Calculated properties

r2SCAN+rVV10 gives PdSb₂Sr [Cmcm, no. 63] a states at Fermi level with spin-orbit coupling of 0.36 per eV per atom.

DFT (r2SCAN) predicts that Ge₂Ni₂U [I4/mmm, no. 139] has a states at Fermi level with spin-orbit coupling of 0.58 per eV per atom.

DFT (r2SCAN) gives Mg₃PtY₄ [P4/mmm, no. 123] a states at Fermi level with spin-orbit coupling of 0.68 per eV per atom and a cohesive energy with spin-orbit coupling of 3.73 eV/atom.

DFT (r2SCAN) predicts that LaPt₂ScSi₂ [P3̄m1, no. 164] has a states at Fermi level with spin-orbit coupling of 0.34 per eV per atom and a cohesive energy with spin-orbit coupling of 5.82 eV/atom.

r2SCAN+rVV10 gives La6PtAs2 [P-62m] a states at Fermi level with spin-orbit coupling of 0.79 per eV per atom.

DFT (r2SCAN) gives Sr2Pt5Au5 [Pmmm] a states at Fermi level with spin-orbit coupling of 0.42 per eV per atom.

DFT (r2SCAN) gives Hf3ZrPd12 [P4/mmm] a states at Fermi level with spin-orbit coupling of 0.16 per eV per atom.

DFT (r2SCAN) gives HfSn₃Ti₁₂ [Pmmm, no. 47] a states at Fermi level with spin-orbit coupling of 0.75 per eV per atom.